Computed values

gaseous GaCl3(SMe2), name: trichloro(dimethyl sulfide)gallium / binary-encounter-Bethe (BEB) theory on Hartree-Fock orbitals with an ωB97M-V threshold (remark: not checked against measurements) / total electron-impact ionization cross section at 12 eV 0.205 Å² / total electron-impact ionization cross section at 15 eV 2.37 Å² / total electron-impact ionization cross section at 20 eV 7.03 Å² / total electron-impact ionization cross section at 30 eV 13.6 Å² / total electron-impact ionization cross section at 50 eV 19.1 Å² / total electron-impact ionization cross section at 70 eV 20.2 Å²
gaseous LaCl2Br, name: bromodichlorolanthanum / binary-encounter-Bethe (BEB) theory on Hartree-Fock orbitals with an ωB97M-V threshold (remark: not checked against measurements; Hartree-Fock's electronic state may differ from DFT's) / total electron-impact ionization cross section at 12 eV 0.345 Å² / total electron-impact ionization cross section at 15 eV 2.84 Å² / total electron-impact ionization cross section at 20 eV 6.77 Å² / total electron-impact ionization cross section at 30 eV 11.2 Å² / total electron-impact ionization cross section at 50 eV 14.6 Å² / total electron-impact ionization cross section at 70 eV 15.0 Å²
gaseous SiH3Me, name: methylsilane / binary-encounter-Bethe (BEB) theory on Hartree-Fock orbitals with an ωB97M-V threshold (remark: not checked against measurements) / total electron-impact ionization cross section at 12 eV 0.0318 Å² / total electron-impact ionization cross section at 15 eV 0.805 Å² / total electron-impact ionization cross section at 20 eV 2.65 Å² / total electron-impact ionization cross section at 30 eV 5.24 Å² / total electron-impact ionization cross section at 50 eV 7.08 Å² / total electron-impact ionization cross section at 70 eV 7.30 Å²
gaseous CoClBr, name: bromochlorocobalt / binary-encounter-Bethe (BEB) theory on Hartree-Fock orbitals with an ωB97M-V threshold (remark: not checked against measurements; Hartree-Fock's electronic state may differ from DFT's) / total electron-impact ionization cross section at 12 eV 0.229 Å² / total electron-impact ionization cross section at 15 eV 1.68 Å² / total electron-impact ionization cross section at 20 eV 4.11 Å² / total electron-impact ionization cross section at 30 eV 7.07 Å² / total electron-impact ionization cross section at 50 eV 9.37 Å² / total electron-impact ionization cross section at 70 eV 9.75 Å²
gaseous SiHMe3, name: trimethylsilane / binary-encounter-Bethe (BEB) theory on Hartree-Fock orbitals with an ωB97M-V threshold (remark: not checked against measurements) / total electron-impact ionization cross section at 12 eV 0.307 Å² / total electron-impact ionization cross section at 15 eV 1.42 Å² / total electron-impact ionization cross section at 20 eV 4.50 Å² / total electron-impact ionization cross section at 30 eV 8.79 Å² / total electron-impact ionization cross section at 50 eV 12.1 Å² / total electron-impact ionization cross section at 70 eV 12.6 Å²
gaseous SbOBr2, name: dibromooxoantimony / binary-encounter-Bethe (BEB) theory on Hartree-Fock orbitals with an ωB97M-V threshold (remark: not checked against measurements; its ionization threshold is unsure) / total electron-impact ionization cross section at 12 eV 0.401 Å² / total electron-impact ionization cross section at 15 eV 2.25 Å² / total electron-impact ionization cross section at 20 eV 5.39 Å² / total electron-impact ionization cross section at 30 eV 9.32 Å² / total electron-impact ionization cross section at 50 eV 12.2 Å² / total electron-impact ionization cross section at 70 eV 12.5 Å²
gaseous ScCl2(NCO), name: dichloro(isocyanato)scandium / binary-encounter-Bethe (BEB) theory on Hartree-Fock orbitals with an ωB97M-V threshold (remark: not checked against measurements; Hartree-Fock's electronic state may differ from DFT's) / total electron-impact ionization cross section at 12 eV 0.0757 Å² / total electron-impact ionization cross section at 15 eV 1.29 Å² / total electron-impact ionization cross section at 20 eV 4.21 Å² / total electron-impact ionization cross section at 30 eV 8.38 Å² / total electron-impact ionization cross section at 50 eV 11.9 Å² / total electron-impact ionization cross section at 70 eV 12.9 Å²
gaseous CH2CN, name: cyanomethyl radical / binary-encounter-Bethe (BEB) theory on Hartree-Fock orbitals with an ωB97M-V threshold (remark: not checked against measurements) / total electron-impact ionization cross section at 12 eV 0.104 Å² / total electron-impact ionization cross section at 15 eV 0.467 Å² / total electron-impact ionization cross section at 20 eV 1.48 Å² / total electron-impact ionization cross section at 30 eV 3.26 Å² / total electron-impact ionization cross section at 50 eV 4.90 Å² / total electron-impact ionization cross section at 70 eV 5.35 Å²
gaseous N2H4, name: hydrazine / binary-encounter-Bethe (BEB) theory on Hartree-Fock orbitals with an ωB97M-V threshold (remark: not checked against measurements) / total electron-impact ionization cross section at 12 eV 0.263 Å² / total electron-impact ionization cross section at 15 eV 0.812 Å² / total electron-impact ionization cross section at 20 eV 1.74 Å² / total electron-impact ionization cross section at 30 eV 3.37 Å² / total electron-impact ionization cross section at 50 eV 4.87 Å² / total electron-impact ionization cross section at 70 eV 5.28 Å²
gaseous CH2Br2, name: dibromomethane / binary-encounter-Bethe (BEB) theory on Hartree-Fock orbitals with an ωB97M-V threshold (remark: not checked against measurements) / total electron-impact ionization cross section at 12 eV 0.438 Å² / total electron-impact ionization cross section at 15 eV 2.01 Å² / total electron-impact ionization cross section at 20 eV 4.58 Å² / total electron-impact ionization cross section at 30 eV 7.81 Å² / total electron-impact ionization cross section at 50 eV 10.2 Å² / total electron-impact ionization cross section at 70 eV 10.4 Å²
gaseous SiH(OMe)3, name: trimethoxysilane / binary-encounter-Bethe (BEB) theory on Hartree-Fock orbitals with an ωB97M-V threshold (remark: not checked against measurements) / total electron-impact ionization cross section at 12 eV 0.251 Å² / total electron-impact ionization cross section at 15 eV 1.27 Å² / total electron-impact ionization cross section at 20 eV 4.07 Å² / total electron-impact ionization cross section at 30 eV 9.16 Å² / total electron-impact ionization cross section at 50 eV 13.9 Å² / total electron-impact ionization cross section at 70 eV 15.3 Å²
gaseous TaO(OMe)3, name: trimethoxooxotantalum / binary-encounter-Bethe (BEB) theory on Hartree-Fock orbitals with an ωB97M-V threshold (remark: not checked against measurements; Hartree-Fock's electronic state may differ from DFT's) / total electron-impact ionization cross section at 12 eV 0.139 Å² / total electron-impact ionization cross section at 15 eV 1.31 Å² / total electron-impact ionization cross section at 20 eV 4.46 Å² / total electron-impact ionization cross section at 30 eV 10.1 Å² / total electron-impact ionization cross section at 50 eV 15.4 Å² / total electron-impact ionization cross section at 70 eV 17.1 Å²
gaseous GeCl3(OEt), name: trichloro(ethoxy)germane / binary-encounter-Bethe (BEB) theory on Hartree-Fock orbitals with an ωB97M-V threshold (remark: not checked against measurements) / total electron-impact ionization cross section at 12 eV 0.108 Å² / total electron-impact ionization cross section at 15 eV 1.31 Å² / total electron-impact ionization cross section at 20 eV 5.30 Å² / total electron-impact ionization cross section at 30 eV 11.3 Å² / total electron-impact ionization cross section at 50 eV 16.5 Å² / total electron-impact ionization cross section at 70 eV 17.7 Å²
gaseous InH3(CO), name: carbonyltrihydridoindium / binary-encounter-Bethe (BEB) theory on Hartree-Fock orbitals with an ωB97M-V threshold (remark: not checked against measurements) / total electron-impact ionization cross section at 12 eV 0.556 Å² / total electron-impact ionization cross section at 15 eV 1.54 Å² / total electron-impact ionization cross section at 20 eV 3.11 Å² / total electron-impact ionization cross section at 30 eV 5.41 Å² / total electron-impact ionization cross section at 50 eV 7.44 Å² / total electron-impact ionization cross section at 70 eV 7.93 Å²
gaseous C2H4, name: ethylene / binary-encounter-Bethe (BEB) theory on Hartree-Fock orbitals with an ωB97M-V threshold (remark: not checked against measurements) / total electron-impact ionization cross section at 12 eV 0.195 Å² / total electron-impact ionization cross section at 15 eV 0.661 Å² / total electron-impact ionization cross section at 20 eV 1.71 Å² / total electron-impact ionization cross section at 30 eV 3.40 Å² / total electron-impact ionization cross section at 50 eV 4.83 Å² / total electron-impact ionization cross section at 70 eV 5.13 Å²
gaseous ZnCl2(PH3), name: dichloro(phosphine)zinc / binary-encounter-Bethe (BEB) theory on Hartree-Fock orbitals with an ωB97M-V threshold (remark: not checked against measurements) / total electron-impact ionization cross section at 12 eV 0.292 Å² / total electron-impact ionization cross section at 15 eV 2.02 Å² / total electron-impact ionization cross section at 20 eV 5.21 Å² / total electron-impact ionization cross section at 30 eV 9.44 Å² / total electron-impact ionization cross section at 50 eV 12.8 Å² / total electron-impact ionization cross section at 70 eV 13.4 Å²
gaseous NiCl2(OMe2), name: dichloro(dimethyl ether)nickel / binary-encounter-Bethe (BEB) theory on Hartree-Fock orbitals with an ωB97M-V threshold (remark: not checked against measurements; Hartree-Fock's electronic state may differ from DFT's) / total electron-impact ionization cross section at 12 eV 0.192 Å² / total electron-impact ionization cross section at 15 eV 1.83 Å² / total electron-impact ionization cross section at 20 eV 5.00 Å² / total electron-impact ionization cross section at 30 eV 9.84 Å² / total electron-impact ionization cross section at 50 eV 14.2 Å² / total electron-impact ionization cross section at 70 eV 15.3 Å²
gaseous Si(OMe)3(OCH2CF3), name: trimethoxy(2,2,2-trifluoroethoxy)silane / binary-encounter-Bethe (BEB) theory on Hartree-Fock orbitals with an ωB97M-V threshold (remark: not checked against measurements) / total electron-impact ionization cross section at 12 eV 0.212 Å² / total electron-impact ionization cross section at 15 eV 1.19 Å² / total electron-impact ionization cross section at 20 eV 4.34 Å² / total electron-impact ionization cross section at 30 eV 11.3 Å² / total electron-impact ionization cross section at 50 eV 18.6 Å² / total electron-impact ionization cross section at 70 eV 21.3 Å²
gaseous Se(CF3), name: (trifluoromethyl)selenium / binary-encounter-Bethe (BEB) theory on Hartree-Fock orbitals with an ωB97M-V threshold (remark: not checked against measurements) / total electron-impact ionization cross section at 12 eV 0.246 Å² / total electron-impact ionization cross section at 15 eV 0.874 Å² / total electron-impact ionization cross section at 20 eV 1.96 Å² / total electron-impact ionization cross section at 30 eV 4.17 Å² / total electron-impact ionization cross section at 50 eV 6.46 Å² / total electron-impact ionization cross section at 70 eV 7.27 Å²
gaseous MgHCl, name: chlorohydridomagnesium / binary-encounter-Bethe (BEB) theory on Hartree-Fock orbitals with an ωB97M-V threshold (remark: not checked against measurements) / total electron-impact ionization cross section at 12 eV 0.182 Å² / total electron-impact ionization cross section at 15 eV 1.46 Å² / total electron-impact ionization cross section at 20 eV 3.33 Å² / total electron-impact ionization cross section at 30 eV 5.33 Å² / total electron-impact ionization cross section at 50 eV 6.54 Å² / total electron-impact ionization cross section at 70 eV 6.52 Å²
gaseous AlCl2Br, name: bromodichloroaluminium / binary-encounter-Bethe (BEB) theory on Hartree-Fock orbitals with an ωB97M-V threshold (remark: not checked against measurements) / total electron-impact ionization cross section at 12 eV 0.0904 Å² / total electron-impact ionization cross section at 15 eV 1.43 Å² / total electron-impact ionization cross section at 20 eV 4.70 Å² / total electron-impact ionization cross section at 30 eV 8.72 Å² / total electron-impact ionization cross section at 50 eV 11.7 Å² / total electron-impact ionization cross section at 70 eV 12.1 Å²
gaseous GeF4(py), name: tetrafluoro(pyridine)germanium / binary-encounter-Bethe (BEB) theory on Hartree-Fock orbitals with an ωB97M-V threshold (remark: not checked against measurements) / total electron-impact ionization cross section at 12 eV 0.136 Å² / total electron-impact ionization cross section at 15 eV 0.778 Å² / total electron-impact ionization cross section at 20 eV 2.92 Å² / total electron-impact ionization cross section at 30 eV 8.10 Å² / total electron-impact ionization cross section at 50 eV 13.6 Å² / total electron-impact ionization cross section at 70 eV 15.6 Å²
gaseous NbEtCl4, name: tetrachloro(ethyl)niobium / binary-encounter-Bethe (BEB) theory on Hartree-Fock orbitals with an ωB97M-V threshold (remark: not checked against measurements; Hartree-Fock's electronic state may differ from DFT's) / total electron-impact ionization cross section at 12 eV 0.230 Å² / total electron-impact ionization cross section at 15 eV 1.92 Å² / total electron-impact ionization cross section at 20 eV 7.02 Å² / total electron-impact ionization cross section at 30 eV 14.0 Å² / total electron-impact ionization cross section at 50 eV 19.7 Å² / total electron-impact ionization cross section at 70 eV 20.9 Å²
gaseous SnMe2Br2, name: dibromodimethyltin / binary-encounter-Bethe (BEB) theory on Hartree-Fock orbitals with an ωB97M-V threshold (remark: not checked against measurements) / total electron-impact ionization cross section at 12 eV 0.660 Å² / total electron-impact ionization cross section at 15 eV 3.08 Å² / total electron-impact ionization cross section at 20 eV 7.36 Å² / total electron-impact ionization cross section at 30 eV 12.8 Å² / total electron-impact ionization cross section at 50 eV 16.8 Å² / total electron-impact ionization cross section at 70 eV 17.1 Å²